At the DFT-PBEsol level, Ti2GaGe3 (space group Amm2) shows a formation energy of -0.54 eV per atom.
According to MACE-MPA-0 (machine-learned potential), Hf substituting for W in ZrNbW4 (space group F-43m) (1 in 16) has a substitution energy of 0.99 eV.